DFT results

Compound, Space group, System, Functional, Remark, Result
"amorphous multicomponent oxide with In, Ga and Zn cations in a mole ratio of 2:1:3", -, "In atom (bonded to 6 O; 3.05 Å from the defect) at interstitial H (charge -1; as H on metal; nearest metals Zn at 1.7 Å, In at 2.0 Å, Zn at 3.0 Å, In at 3.0 Å and Zn at 3.5 Å)", r2SCAN, "such values missed their lab check, which had only other elements; a learned potential made the glass; usually not the lowest form at this charge", C_Q (e²qQ/h) of ¹¹⁵In -312 MHz; asymmetry parameter of the nuclear quadrupole interaction 0.48
Al2O3, R-3c, "corundum-type structure, in compression along [10-10], other stresses relaxed", r2SCAN, -, minimum Christoffel stiffness over all directions and polarizations (16% strain in compression) 27.0 GPa; minimum Christoffel stiffness over all directions and polarizations (18% strain in compression) 6.0 GPa
"cerium-doped Hf₀.₅Zr₀.₅O₂ in the polar Pca2_1 phase, Ce on 6.25% of cation sites", -, "-2% biaxially strained (111) film, disorder represented by a single Hf₁₅Zr₁₅Ce₂O₆₄ SQS, concerted polarization flip via Pbcm as the oxygens pass between cations from one side of their plane to the other", LDA, not checked against measurements, "switching barrier Eb 127.4 meV per formula unit; reaction energy of polarization switching, E_final − E_initial, without dopant rearrangement 6.3 meV per formula unit; c-axis spontaneous polarization, half the polarization change on switching 66.8 μC cm⁻²"
amorphous SiO2 with 4.1 OH per nm², -, "reaction O-H* + MoCp2H2 → O-MoH2(C5H5)* + CpH (MoCp2H2 = bis(cyclopentadienyl)dihydridomolybdenum), 1.45 nm² cell", rev-vdW-DF2//r2SCAN+rVV10, r2SCAN+rVV10 missed its lab check on barriers; one patch of a glass that a learned potential made; the adsorbed and transition states count from slightly different forms of the surface; the reference surface relaxed to a lower form; the slab has a lower form, activation energy from the adsorbed state 1.17 eV
amorphous Si:H at 10 at.% H concentration (cell composition H₁₂Si₁₀₈), -, "reaction Si-Si + H2 → Si-H + H-Si of one molecule with one Si-Si bond, at one 2.44 Å bond picked as typical, with the attacked Si bonded to 4 Si, and the leaving Si to 4 Si at angles of 99°, 107° and 132° to the bond, before the molecule comes", r2SCAN+rVV10, a learned potential made the glass, Bader atomic charge Q of the attacked silicon centre -0.02 e; Bader charge of the leaving silicon -0.04 e
gas-phase reaction AlCl2(OMe) → AlCl2 + OMe, -, -, ωB97M-V//PBE0-D3(BJ), not checked against measurements, bond dissociation enthalpy at 298 K 469.3 kJ/mol; Gibbs energy change on reaction at 298 K and 1 bar 422 kJ/mol; Gibbs energy change on reaction at 500 K and 1 bar 388 kJ/mol; Gibbs energy change on reaction at 700 K and 1 bar 354 kJ/mol
MoO2Br adsorbed on Si-terminated Mo3Si(110), -, -, rev-vdW-DF2, -, adsorbate Mo–Br bond length 2.71 Å; longest molybdenum-oxygen bond length in the adsorbate 2.03 Å
"tetragonal (P42/nmc) Hf₀.₅Zr₀.₅O₂ co-doped with Al on 3.12% and Sc on 3.12% of the cation sites, with compensating vacancies on 1.56% of the O sites", -, "relaxed lattice parameters and positions (zero stress), one Hf₁₅Zr₁₅AlScO₆₃ SQS, no configurational averaging", r2SCAN, "not checked against measurements; the tetragonal cell is distorted, and is tetragonal only on average", mean electronic dielectric constant 4.81
a-SiO₂/β-Ga₂O₃(001), -, Ga atom (bonded to 5 O at 1.82 to 1.99 Å; 2.0 Å into the β-Ga2O3 from the interface) in a stack, HSE06, one small model of the interface, IAO partial charge on Ga in the ground state 1.14 e
the asymmetric 65° grain boundary (5 -2 11)/(-6 -1 9) in D022 Al3Ti, -, -, RPBE, not checked against measurements, EGB 1.09 J/m2
SiGe (F-43m) with Ga replacing 0.926% of the Ge atoms (2.2×10²⁰ cm⁻³), -, "periodically doped ordered alloy, neutral impurities, r2SCAN cell parameters from before doping, excluding SOC", r2SCAN, not checked against measurements, εv − εF 0.133 eV; EC − EF 0.884 eV
Al3Sc, Pm-3m, Pd on Al's site, r2SCAN, -, relaxation volume in a 216-site supercell -1.4 Å³; nearest defect atom–Al distance 2.80 Å; Bader charge of the Pd defect atom -1.84 e